{"formula": "trigonal Te", "sg": "P3121", "case": "(0001) surface, 13.9 Å film", "xc": "PBEsol+D3(BJ)", "work function [eV]": 4.59, "experimental value": "Te (P3121): work function = 4.8 eV (approximate value)"}
{"formula": "ZrWN2", "sg": "P-6m2", "case": "(11-20) surface, 5.5 Å film", "xc": "DFT (PBEsol)", "work function [eV]": 3.20}
{"formula": "rhombohedral SnNi2Sc2Te(11-20) slab", "sg": "R3m, #160", "case": "film thickness 6.4 Å", "xc": "DFT (PBEsol)", "work function [eV]": 3.94}
{"formula": "Ni2Ta", "case": "slab cut parallel to the (110) plane, ~11 Å thick", "xc": "DFT (PBE)", "work function [eV]": 4.71}
{"formula": "tetragonal Co2YB2(101) slab", "sg": "I4/mmm, #139", "case": "film thickness 6.6 Å", "xc": "DFT (PBE)", "work function [eV]": 4.82}
{"formula": "tetragonal Hf5CN4(110) slab", "sg": "I4/m, #87", "case": "film thickness 20.4 Å", "xc": "DFT (PBE)", "work function [eV]": 2.65}
{"formula": "orthorhombic Hf3C2N(010) slab", "sg": "Immm, #71", "case": "film thickness 9.1 Å", "xc": "DFT (PBEsol)", "work function [eV]": 3.31}
{"formula": "tetragonal W2B(101) slab", "sg": "I4/mcm, #140", "case": "film thickness 9.0 Å", "xc": "r2SCAN meta-GGA", "work function [eV]": 4.35}